First-principles data

Task: estimate the r²SCAN result for CoRuSb4 (P2/m).
Answer: bulk elastic modulus 114 GPa

Q: What does r²SCAN+U give for tetragonal V$_{4}$SrO$_{9}$ (No. 85)?
A: The bulk elastic modulus is 55 GPa.

Task: estimate the r²SCAN result for orthorhombic In$_{11}$Ba$_{3}$ (No. 71).
Answer: bulk elastic modulus 37 GPa

Task: estimate the r²SCAN result for orthorhombic Ti$_{6}$Ge$_{5}$ (No. 72).
Answer: bulk elastic modulus 139 GPa

Task: estimate the r²SCAN result for tetragonal Zr$_{6}$CON (No. 102).
Answer: bulk elastic modulus 173 GPa

Task: estimate the r²SCAN result for trigonal Al$_{3}$Ca$_{3}$SbSi$_{2}$O$_{14}$ (No. 150).
Answer: bulk elastic modulus 118 GPa

Task: estimate the r²SCAN+U result for monoclinic U$_{3}$F$_{12}$·H$_{2}$O (No. 8).
Answer: bulk elastic modulus 82 GPa

Q: What does r²SCAN give for monoclinic AlLi$_{4}$KO$_{4}$ (No. 14)?
A: The bulk elastic modulus is 68 GPa.